Calculated properties

Crystal & Theory & Remark & Result \\
\hline
amorphous 70ZnO·23SiO₂·7HfO₂ & r²SCAN+rVV10 & a learned potential made the glass & density 4.923 g/cm3; tensile modulus 86.2 GPa; cation coordination number (mean) 4.23; average bond length d_avg 1.914 Å; formation energy relative to the pure elements -2.16 eV atom⁻¹ \\
amorphous Si58La18Zr15Al9 oxynitride with 32% N & DFT (r2SCAN) & a learned potential made the glass & static relative permittivity 13.6 \\